crystal & functional & remark & result \\
\hline
Ru (0001) (P6₃/mmc) with a TaB₂ (0001) (P6/mmm) overlayer & r2SCAN+rVV10 & - & work of separation 6.07 J/m²; shortest distance across 2.51 Å; contact potential -0.23 eV \\
TiRe in contact with Si (001) & r2SCAN with HSE06 band edges & this method failed its lab check & electron barrier 0.22 eV; hole barrier 0.90 eV \\